Calculated properties

r²SCAN gives SrPdSn2 in Cmcm a Pd 4d orbital occupancy per atom of 9.4, a mean energy of the filled palladium 4d states measured from the Fermi level of -3.47 eV, a Sn 5s orbital occupancy per atom of 1.6, a mean energy of the filled tin 5s states measured from the Fermi level of -7.31 eV, a Sn 5p orbital occupancy per atom of 3.0 and a mean energy of the filled tin 5p states measured from the Fermi level of -2.76 eV.
r²SCAN predicts that NaGaCr2O8 in C2/m has an O 2p orbital occupancy per atom of 4.7 and a centre of gravity of the occupied O 2p states with respect to the top of the valence band of -2.26 eV.
r2SCAN+rVV10 gives C2H14N2O16P4Sc2 in P2/c a C 2p orbital occupancy per atom of 2.9, a centre of gravity of the occupied C 2p states with respect to the top of the valence band of -4.76 eV, a P 3p orbital occupancy per atom of 1.1, a centre of gravity of the occupied P 3p states with respect to the top of the valence band of -4.89 eV, an O 2p orbital occupancy per atom of 5.0 and a centre of gravity of the occupied O 2p states with respect to the top of the valence band of -2.65 eV.
r²SCAN gives CsGaGeO4 in P6_3 a Cs 5p orbital occupancy per atom of 5.9, a centre of gravity of the occupied Cs 5p states with respect to the top of the valence band of -5.67 eV, a Ga 4s orbital occupancy per atom of 0.4, a centre of gravity of the occupied Ga 4s states with respect to the top of the valence band of -5.95 eV, a Ga 4p orbital occupancy per atom of 0.8 and a centre of gravity of the occupied Ga 4p states with respect to the top of the valence band of -3.36 eV.